{"formula": "rubidium magnesium chromium hydride Rb2MgCrH6", "sg": "P-3m1", "xc": "LDA+SOC", "magnetic moment per atom [μ_B/atom]": 0.20}